crystal; theory; remark; valence offset (film less substrate) [eV]; conduction offset (film less substrate) [eV]
MgGeP2 (101) on AgAlSe2 (101), lattice match 3; HSE06; this method missed its lab check; 0.31; 0.08
AlInP2 (112) [zincblende (110)] on CdZnTe2 (100) [zincblende (110)]; r²SCAN+rVV10 with HSE06 band edges; -; -0.26; 0.40